DFT results

Calculations on the reaction Si-O + NH3 → Si-NH2 + H-O of one molecule with one Si-O bond in Si4O5N2 with an amorphous structure (site selected as typical, Si–O distance 1.61 Å, first shell of 3 O and 1 N for the attacked Si and 2 Si for the leaving O, Si–O–Si = 131°) with r2SCAN+rVV10 (remark: a learned potential made the glass; the attacked bond doesn't fully break) yield a zero-point correction to the transition-state energy (relative to the free gas and the empty glass) of 0.06 eV and a zero-point correction to the reaction energy (from the free gas and the empty glass) of 0.14 eV.